First-principles data

Q: What does r2SCAN+rVV10 give for the reaction O-H* + TiCl4 → O-TiCl3* + HCl (first ligand exchange) on Si₀.₅Ge₀.₅(100), each dimer Si-OH/Ge-H, with the orientation alternating between the two sides of the row (1.22 nm² cell) (remark: one random arrangement of the alloy)?
A: The length of the newly formed Ti-O bond in the product is 1.75 Å.

Q: What does r2SCAN+rVV10 give for the reaction O-H* + Ti(NMe2)4 → O-Ti(NMe2)3* + HNMe2 (first ligand exchange) on hydroxylated bixbyite In2O3(111), with 3.4 bridging OH per nm² (1.78 nm² cell) (remark: other bonds change too)?
A: The length of the newly formed Ti-O bond in the product is 1.73 Å.